Task: estimate the DFT-PBE result for monoclinic strontium zinc tungstate.
Answer: smallest interatomic separation 1.940 Å